Computed values

Crystal	Space group	Method	V/N [Å3/atom]
InGa$_{4}$N$_{3}$Sb$_{2}$	R3m, No. 160	r²SCAN	18